Simulation summary

amorphous In-Zn mixed oxide with a molar In-to-Zn ratio of 2:1, In atom (bonded to 6 O at 2.10 to 2.26 Å), melt-quench model no. 5, without defects by r2SCAN with semicore states (remark: such values missed their lab check, which had only other elements; a learned potential made the glass) → quadrupole coupling constant C_Q of ¹¹⁵In -188 MHz
amorphous In-Zn mixed oxide with a molar In-to-Zn ratio of 1:2, O atom (neighbours Zn at 1.93 Å (which has 4 O), Zn at 1.96 Å (4 O), In at 2.22 Å (6 O), In at 2.32 Å (5 O)), pristine structure from quench run 1, 1 eV line broadening, absolute energy scale set by the measured peak of ZnO by LAK with a full core hole on r2SCAN geometries (remark: not checked against measurements; a learned potential made the glass) → X-ray absorption cross-section σ at O K-edge peak 1 of 4 1.05 Mb, O K-edge XAS intensity at the top of peak 2 of 4 (as a cross section) 0.76 Mb, photoabsorption cross-section σ at the 3rd of 4 O K-edge peaks 0.59 Mb, cross section at the 4th of 4 maxima in the O K-edge XANES 0.40 Mb
TaN (Fm-3m), unsupported 0.44-nm-thick nanosheet with (100) faces, made, 2 atomic layers thick, [001] transport direction, T = 300 K by PBEsol + non-self-consistent spin-orbit coupling on rescaled r2SCAN geometries (remark: not checked against measurements) → Sharvin conductance per unit width 8.69 G₀/nm, ballistic conductance normalised to cross-sectional area 1.54 ×10¹⁵ S/m², bulk-normalized ballistic conductance per area 1.09, (σ/τ)/(σ/τ)_bulk at equal constant τ 0.870
reaction Ru(acac)2(CO)2* → Ru(CH3C(O)CC(CH3)O)(acac)(CO)2* + H* on Al-terminated RuAl(100) precovered with 1.9 CH3CH(CH2)CH3 per nm², 1.61 nm² cell, acac: acetylacetonate by harmonic transition-state theory on rev-vdW-DF2 (remark: this method missed its lab check on clean surfaces' barriers; any barrier to entering the layer is left out; may be too fast, as any rise to the separated fragments isn't counted) → common logarithm of the reaction probability per surface collision from the gas phase at 300 °C, layer blocking not included 0.0